Simulation summary

clean hexagonal La₂O₃(0001), ordered monolayer of the sulfonic acid C6H6O3S (R-SO3H → RSO3* + H*, R = phenyl, H* on a surface anion), molecular coverage 4.99 nm⁻², 2 per periodic cell | optB88-vdW on rev-vdW-DF2 geometries (remark: this kind of calculation missed its lab check; such changes were mostly too negative; includes a rearrangement of the surface) | work function shift ΔΦ on coating (vacuum-level step, excluding band bending): -1.36 eV
clean Rh(111), ordered monolayer of the carboxylic acid C7H5F9O2 (R-COOH → RCOO* + ½ H2, R = 1H,1H,2H,2H-perfluorohexyl), molecular coverage 2.68 nm⁻², 1 per periodic cell | optB88-vdW on rev-vdW-DF2 geometries (remark: this kind of calculation missed its lab check; such changes were mostly too negative; noisy by about 0.05 eV) | change in work function after coating (Δφ): -0.46 eV
clean Ag(111), ordered monolayer of the carboxylic acid C12H25NO2 (R-COOH → RCOO* + ½ H2, R = 11-aminoundecyl), molecular coverage 3.97 nm⁻², 2 per periodic cell | rev-vdW-DF2 (remark: this kind of calculation missed its lab check; such changes were mostly too negative) | change in work function after coating (Δφ): -0.97 eV